Simulation summary

Compound  Space group  Case  Theory  Remark  Result
Al2O3 (amorphous)  -  one N2 molecule, at one cell's bottleneck, in a ring of 5 Al and 5 O atoms, centred 1.66 Å from the nearest atom of the undisturbed glass, closest contact N to Al 2.02 Å  r2SCAN+rVV10  not checked against measurements; a learned potential made the glass; bonds of the glass change; for the intact gas, which may also react with the glass; the gas is partly an ion, which semilocal DFT favours; a lower path may be missing  percolation barrier for permeation through the glass, measured from the free gas 5.05 eV; activation energy for diffusion, from the most stable site to the top of the easiest path through the glass 4.32 eV; ZPVE contribution to the permeation energy barrier 0.09 eV
amorphous oxide of Ga and Zn in the atomic ratio 1:1  -  O atom (bonded to 1 Ga and 3 Zn; 2.82 Å from the defect) at an O vacancy holding one H (charge -1; as H on metal; the missing O was bonded to 2 Ga and 2 Zn; nearest metals Ga at 1.5 Å, Ga at 1.6 Å, Zn at 1.9 Å, Zn at 2.4 Å and Zn at 2.9 Å)  LAK on r2SCAN geometries  such values missed their lab check; a learned potential made the glass; metals trap two of the electrons, and in HSE06 such forms are almost never as stable as charge +1  ¹⁷O quadrupolar coupling constant C_Q -2.82 MHz
cubic rhodium aluminide (RhAl)  #221  antisite rhodium on the aluminum sublattice  PBEsol + dilute-defect thermodynamics  not checked against measurements  low-T effective defect formation energy, E_f^eff, for the on-stoichiometry crystal 2.29 eV
SiH4* + Br* -> SiH3* + HBr* step on the Si-terminated Mo3Si(110) slab  -  -  RPBE//rev-vdW-DF2  -  energy barrier measured from the isolated adsorbed reactants 1.30 eV
MeOH adsorbed on bare θ-TaN(0001), ending in Ta  -  coverage 1.12 per nm², intact  r2SCAN+rVV10  the surface is metastable, as it has a lower form; at best metastable, as a reacted form is lower in r2SCAN+rVV10  energy cost of deforming the surface to its adsorbed geometry 0.10 eV; adsorbate distortion energy 0.04 eV; interaction energy between the distorted adsorbate and distorted surface -1.26 eV; nonlocal dispersion contribution to the adsorption energy -0.23 eV; adsorption ΔZPE 0.04 eV; highest harmonic wavenumber of the adsorbate 3640 cm⁻¹
gas-phase abstraction Rh(acac)3 + H → Rh(CH3C(O)CHC(CH2)O)(acac)2 + H2  -  acac: acetylacetonate  PW6B95-D3(BJ)//ωB97X-D3(BJ)  the same calculation in ωB97M-V missed its lab check on activation energies  ΔH‡(298 K) relative to separated reactants on the doublet surface 18.6 kJ/mol
SiHFBr → SiHF + Br (gas phase)  -  -  CCSD(T)//ωB97X-D3(BJ)  not checked against measurements  bond cleavage energy at 0 K 2.59 eV
carrollite (copper cobalt sulfide)  -  r2SCAN structure  r2SCAN + Boltzmann transport with a constant mean free path  this method missed its lab check  ordinary Hall coefficient for ωcτ ≪ 1 at 295 K (RH < 0 for electrons) 4.92 ×10⁻¹⁰ m³/C
NH2/Ru(10-11) adsorption system  -  -  r2SCAN+rVV10//rev-vdW-DF2  the same calculation in rev-vdW-DF2 missed its lab check  ΔE_form (ref. NH3(g) and H2(g)) -1.08 eV
pristine W(110)  -  Cl atom (in Cl2Mo; bonded to Mo, and to W of the surface; one of 2 alike) of reacted MoOCl4 (split into Cl2Mo (on W), O (on W) and 2 × Cl (on W)), coverage 0.88 per nm²  r2SCAN ΔSCF on r2SCAN+rVV10 geometries  not checked against measurements; other products may be lower  Cl 2p3/2 binding energy plus the adsorbate-free surface's work function minus the 2p3/2 binding energy of Cl bonded to Mo in gaseous MoOCl4 -1.91 eV; Cl 2p3/2 XPS shift due to initial-state effects, relative to Mo-bound Cl in MoOCl4 vapor, after adding the work function of the surface without adsorbate 0.27 eV; Cl 2p3/2 core-level shift minus its initial-state part, both relative to Cl bonded to Mo in gas-phase MoOCl4 and with the adsorbate-free surface work function added -2.18 eV
gas-phase dissociation MoO2Cl(NEtMe) → MoOCl(NEtMe) + O  -  -  PBE0-D3(BJ)//ωB97X-D3(BJ)  not checked against measurements; a ground state's spin is unsure  bond cleavage energy at 0 K 6.33 eV
the gas-phase dissociative electron attachment e⁻ + GeH2Ph → GeHPh⁻ + H  -  -  r2SCAN-D4//ωB97X-D3(BJ)  not checked against measurements  thermochemical onset at 0 K 1.11 eV